First-principles data

α-SiO<sub>2</sub>(0001) (quartz) with 9.7 geminal Si–OH groups per nm², C atom (in C12H31N4W; bonded to 3 H and N; C-N 1.45 Å; one of 2 alike) of reacted W(NtBu)2(NMe2)2 (turned into C12H31N4W (with H from the slab, on O)), adsorption density 0.70 nm⁻² | r2SCAN on r2SCAN+rVV10 geometries (remark: other products may be lower) | Bader charge of C (ground state) 0.40 e | Bader charge of C (with the core hole, counting its charge) -0.76 e | adsorbate's gain of Bader electrons with the core hole (which overstates the charge transfer) 0.07 | range of the initial-state C 1s shifts over the like atoms (highest less lowest) 0.08 eV
gas-phase reaction ZrPh4 → ZrPh3 + Ph | r2SCAN-D4//PBE0-D3(BJ) (remark: not checked against measurements) | bond dissociation enthalpy at 298 K 324.5 kJ/mol